First-principles data

Formula  Space group  Theory  Valence-band separation E_v1 − E_v2 [eV]
CaLuF5  C2/c  r²SCAN  0.00
LuB6O9(OH)3  R3c  r²SCAN  0.00
C12H12ClNO2S3  P-1  r2SCAN+rVV10  0.00
AgAlP2S6  Fdd2  r²SCAN  0.00
K2Cd2Si2O7  P-31m  r²SCAN  0.28
KCuTeBr6  C2  r2SCAN+rVV10  0.03
KPa(AsO4)2  P-3m1  r²SCAN  0.00
K2Hg3Br8  C2/m  r2SCAN+rVV10  0.15
C14H19BrO4  P21  r2SCAN+rVV10  0.00
InGa3N4  P3m1  r²SCAN  0.00
benitoite-type KMgP3O9  -  r²SCAN  0.12
TaBO4  I41/amd  r²SCAN  0.40
C14H11CrNO2  P-1  r2SCAN+rVV10  0.00
Ag2BiO3  Pnn2  r²SCAN  0.24
Mg3Cd2O4(OH)2  P-3m1  r2SCAN+rVV10  0.00
BaSiTeO6  P312  r²SCAN  0.05
FrRh(SO4)2  P-1  r²SCAN  0.30
C19H17NO2  P-1  r2SCAN+rVV10  0.07
LaMoN3  Pm  r²SCAN  0.27
LaCdAsO  P4/nmm  r²SCAN  0.00
Ba2Zn2B6O13  P-1  r²SCAN  0.06
Na4AgF5  Immm  r²SCAN  0.63
C15H9NO3  P-1  r2SCAN+rVV10  0.14
C3H9NO3S  P212121  r2SCAN+rVV10  0.00
C8H10ClNO3  P-1  r2SCAN+rVV10  0.00
Li4Tb3ErS8  R-3m  r²SCAN  0.06
Tl2Zn(H2P2O7)2·2H2O  P-1  r²SCAN  0.07
indium(III) arsenate  Pnma  r²SCAN  0.00
Li2TlAgCl6  R3  r²SCAN  0.00
SeI3  C2/m  r2SCAN+rVV10  0.08
Cs2SnOS2  C2/m  r2SCAN+rVV10  0.01
NaIn2F7  Cmmm  r²SCAN  0.03